Calculated properties

TaK$_2$O$_3$F (I4mm)
functional: r2SCAN meta-GGA
effective hole mass parallel to the ab plane: 1.1 m_0

Mo$_2$RuTe$_4$ (P1)
functional: r²SCAN+rVV10
hole effective mass m$_h$* at 21° to the [11$\bar{1}$] axis: 0.48 m_0
hole effective mass m$_h$* at 12° to the [1$\bar{1}$0] axis: 1.1 m_0
hole effective mass m$_h$* at 11° to the [111] axis: 3.2 m_0